Simulation summary

crystal & symmetry & system & theory & remark & result \\
\hline
W solute at the Σ9(221)[1$\bar{1}$0] STGB in fcc Rh & - & one solute atom per 0.87 nm² & DFT (PBEsol) & only its sign in r2SCAN was checked against measurements & Rice-Wang change in the work of separation per solute atom (negative if embrittling) (solute at its most stable site on either fracture surface) -0.22 eV \\
Ru(0001) (clean surface) & - & reaction Hf(MeCp)2Me(OMe) → Hf(MeCp)2(OMe)* + Me* (Hf(MeCp)2Me(OMe) = methoxo(methyl)bis(methylcyclopentadienyl)hafnium) at a full inhibitor layer of butylphosphonic acid (bound by BuPO3H2 → PC4H10O3* + ½ H2; 5.7 per nm²), less one molecule per cell,, 1.57 nm² cell & rev-vdW-DF2//r2SCAN+rVV10 & not checked against measurements; a surface atom is drawn up, over an unknown barrier; from a constrained structure, not a true saddle; its electronic state is in doubt; the reference layer relaxed to a lower form & transition-state energy (relative to the separated reactants) 7.22 eV; activation barrier (from the adsorbed state) 7.95 eV; shift of the transition-state energy by the inhibitor (inhibited less uninhibited surface, each at its best site) 8.43 eV \\
the aqueous cleavage of the Si-N bond of SiF3-NH2 (a cluster model of silicon nitride) by acid hydrolysis with H3O⁺ & - & 3 further explicit waters, etchant at 1 mol/L, associative path & PBE0-D3(BJ)/SMD//B3LYP-D4 & this method missed its lab check; probably too high, as the hydronium must stay beside the bond & Gibbs energy of the reactant complex relative to the separated reactants (25 °C) 35.9 kJ/mol; Gibbs energy of the first transition state relative to the separated reactants (Si-O forms and H transfer, 25 °C) 55.8 kJ/mol; Gibbs energy of the first intermediate relative to the separated reactants (adduct, 25 °C) 35.6 kJ/mol; Gibbs energy of the second intermediate relative to the separated reactants (adduct, 25 °C) -14.5 kJ/mol; Gibbs energy of the third intermediate relative to the separated reactants (adduct, 25 °C) -28.1 kJ/mol; Gibbs energy of the fourth transition state relative to the separated reactants (Si-N breaks and 3 H transfers, 25 °C) 20.8 kJ/mol \\
amorphous HfO$_{2}$ bearing 6.7 OH groups per square nanometer & - & C atom (bonded to H and 2 C; one of 5 alike) of intact adsorbed PhSH, coverage 0.84 per nm² & r2SCAN ΔSCF on r2SCAN+rVV10 geometries & its lab check passed, but had no case like this; one small patch, and a learned potential made the glass & core-level C 1s binding energy (from the vacuum level of the adsorbate-free surface, calibrated to one measured line) 289.62 eV \\
AlN & P63mc & ordered alloy with As on 1 of 8 N sites, wurtzite structure, neutral Al8N7As cell of symmetry P3m1, in shear on (10-10) along [-12-10], other stresses relaxed & RPBE & - & true shear stress (at 1.4% shear strain) 1.31 GPa; true shear stress (at 3.5% shear strain) 3.24 GPa; true shear stress (at 7% shear strain) 6.26 GPa; true shear stress (at 10.5% shear strain) 8.83 GPa; true shear stress (at 14% shear strain) 10.7 GPa; true shear stress (at 15.8% shear strain) 11.1 GPa \\
the aqueous cleavage of the Si-N bond of Si(NH2)-NH at a corner of the cage Si4(NH)6, whose other corners bear H (a cluster model of silicon nitride) by HF2⁻ & - & 3 further explicit waters, etchant at 1 mol/L, associative path & ωB97M-V/SMD//B3LYP-D4 & this method missed its lab check & Gibbs energy of the reactant complex relative to the separated reactants (25 °C) 22.9 kJ/mol; Gibbs energy of the first transition state relative to the separated reactants (Si-F forms, 25 °C) 38.6 kJ/mol; Gibbs energy of the first intermediate relative to the separated reactants (adduct, 25 °C) -14.4 kJ/mol; Gibbs energy of the second intermediate relative to the separated reactants (adduct, 25 °C) -14.0 kJ/mol; Gibbs energy of the product complex relative to the separated reactants (25 °C) -87.0 kJ/mol \\
the gas-phase reaction InF3(py) → InF3 + pyridine & - & py: pyridine & a collision-limit estimate on ωB97M-V//PBE0-D3(BJ) & not checked against measurements & log10 of an upper bound on the high-pressure rate constant in s⁻¹ (200 °C) 0.2; log10 of an upper bound on the high-pressure rate constant in s⁻¹ (300 °C) 3.1; log10 of an upper bound on the high-pressure rate constant in s⁻¹ (400 °C) 5.2 \\
zinc-blende GeSi & F-43m & Pt on Ge's site, ordered model, neutral, 1e20 defects/cm³ & PBEsol (partly with r2SCAN force constants) + T-matrix and Boltzmann transport & the same calculation in r2SCAN missed its lab check; rough, as its electronic state depends on the k-points; the real, disordered material conducts heat much less well; rough, as an atom is too loosely held to be harmonic; the force constants are rough & lattice thermal conductivity at 200 K 19.7 W/(m K); lattice thermal conductivity at 400 K 16.1 W/(m K); lattice thermal conductivity at 600 K 13.5 W/(m K) \\
wurtzite GaN doped with 25% Sc on the cation sites & - & (0001) film at -3% biaxial strain, one quasi-random Ga36Sc12N48 cell & DFT (r2SCAN) & the same calculation in r2SCAN+rVV10 missed its lab check & optical permittivity perpendicular to c 5.55; optical permittivity along c 5.82 \\
AlCl* + * → Al* + Cl* on Ni(111), with * a surface site & - & - & rev-vdW-DF2 & this method puts whole depositions too far uphill & reaction energy (each species adsorbed separately) 0.54 eV \\
amorphous ternary oxide containing indium and zinc in a mole ratio of 1 to 5 & - & Zn atom (bonded to 4 O; 2.52 Å from the defect) at interstitial H (charge -1; as a hydroxyl; nearest metals Zn at 2.4 Å, Zn at 2.5 Å, In at 2.6 Å, Zn at 2.7 Å and In at 2.9 Å) & DFT (r2SCAN) & such values missed their lab check; a learned potential made the glass; it may ionize in a larger cell; metals trap two of the electrons, and in HSE06 such forms are almost never as stable as charge +1 & quadrupole coupling C_Q of ⁶⁷Zn 23.0 MHz; field-gradient asymmetry η 0.27 \\
hcp Ru(0001) under a thin melt-quenched TaN layer & - & layer of 43 atoms per nm², mean of 2 samples, 101 Å² surface cell & DFT (r2SCAN) & a learned potential made the layer & mean Ru-N bond length between added atoms and the substrate 2.21 Å; mean Ru-Ta bond length between added atoms and the substrate 2.87 Å \\
anatase TiO$_{2}$ supercell of 16 formula units with 1 Ti replaced by Sc and 1 H added interstitially & - & lowest arrangement found, stress-free, space group Pm & r2SCAN+rVV10 & not checked against measurements & effective coordination number of Sc 5.9; largest displacement of Sc from its ideal site 0.03 Å; largest displacement of O from its ideal site 0.45 Å; mean bond length of H 0.975 Å; shortest bond of H 0.975 Å; effective coordination number of H 1 \\
gaseous CrO2H2 & - & name: dihydridodioxochromium & ωB97X-D3(BJ) & - & Hirshfeld charge on the Cr atom 0.70 e; Hirshfeld charge on each O atom -0.27 e; Hirshfeld charge on each H atom -0.08 e \\
the reaction BH3* + F* → BH2* + HF* on Mo(110) precovered with 10.7 F per nm² & - & 1.12 nm² cell & RPBE//rev-vdW-DF2 & not checked against measurements; the layer rearranges into a higher form than its reference, and a lower one may exist; an adsorbed state may be short-lived; the layer has a lower arrangement that the search missed & reaction energy (each species adsorbed separately) 0.83 eV \\
cubic aluminium arsenide & - & Hf atom occupying an Al lattice site & hybrid DFT (HSE06) & spin-orbit coupling matters here, and is left out; less sure for a partly filled d or f shell; this method missed its lab check & transition level above valence band (+1/0) 1.78 eV; transition level below conduction band (+1/0) 0.30 eV \\
monoclinic ZrO2 & P21/c & Al on Zr's site next to a vacancy of O, in its lowest form at each charge & hybrid DFT (HSE06) & its two charges lie on unlike sites or axes; not checked against measurements & transition level above valence band (0/-1) 4.56 eV; pressure coefficient of the transition level's height above the valence band (0/-1) -9 meV/GPa; pressure coefficient of the transition level's depth below the conduction band (0/-1) 6 meV/GPa \\
NiSi2 & Fm-3m & As on Si's site & DFT (r2SCAN) & not checked against measurements & isotropic principal value of the elastic dipole (positive if it expands the crystal) 5.9 eV \\
hexagonal lanthanum sesquioxide & P$\bar{3}$m1 & C atom occupying an O lattice site, on the 1a site with 6 La + 6 O neighbours at a mean 2.94 Å & hybrid DFT (HSE06) & r2SCAN misplaces the host's 4f levels; the host's gap may be too narrow & transition level above valence band (+4/+2) 2.60 eV; transition level below conduction band (+4/+2) 2.67 eV; transition level above valence band (-1/-2) 3.62 eV; transition level below conduction band (-1/-2) 1.65 eV \\
Si at the Σ5 (310)[001] symmetric tilt grain boundary in fcc Cu & - & substituting for Cu, 4.95 solute atoms per nm² & LAK + Landauer transport & the same calculation in r2SCAN missed its lab check on pure metals' clean boundaries; may not be converged & specific resistance added to the clean boundary's 0.297 fΩ m²; specific resistance 0.454 fΩ m²; mean electron reflection probability 34.1 %; Landauer conductance per area 0.7514 ×10¹⁵ S/m² \\
c-diindium trioxide & - & Se atom occupying an O lattice site, neutral & DFT (PBEsol) & - & distance from Se to In (the nearest In) 2.42 Å; stretching force constant between Se and In (the nearest In) 11.5 eV/Å²; distance from Se to In (the 2nd to 3rd nearest In) 2.50 Å; stretching force constant between Se and In (the 2nd to 3rd nearest In) 8.5 eV/Å²; distance from Se to In (the 4th nearest In) 2.57 Å; stretching force constant between Se and In (the 4th nearest In) 6.2 eV/Å² \\
substitutional Cl on the Al site at the NiAl(110)/Ru(0001) coincidence interface & - & one solute atom per 0.93 nm², matched at 8:15 surface cells, rotated by 30°, Ru strained by -0.2% and -2.2% & DFT (r2SCAN) & this method missed its lab check; an idealized interface, with no sites tried inside the Ru; the conductor would break within itself first & Rice-Wang change in the work of separation per solute atom (negative if embrittling) (solute on the Ru fracture surface) -3.27 eV; change in the work of separation per area (solute on the Ru fracture surface) -0.56 J/m² \\
gaseous SiCl2(NH2) & - & name: amidodichlorosilicon & binary-encounter-Bethe (BEB) theory on Hartree-Fock orbitals with an ωB97M-V threshold & not checked against measurements & total electron-impact ionization cross section at 70 eV 11.5 Å²; total electron-impact ionization cross section at 100 eV 11.0 Å²; total electron-impact ionization cross section at 200 eV 8.55 Å²; total electron-impact ionization cross section at 500 eV 4.92 Å²; total electron-impact ionization cross section at 1000 eV 2.95 Å² \\
amorphous In-Ga-Zn oxide (In:Ga:Zn = 3:1:2) & - & In atom (bonded to 6 O at 2.10 to 2.31 Å), defect-free, quenched sample 5 & r2SCAN with semicore states & such values missed their lab check, which had only other elements; a learned potential made the glass & quadrupole coupling C_Q of ¹¹⁵In 233 MHz \\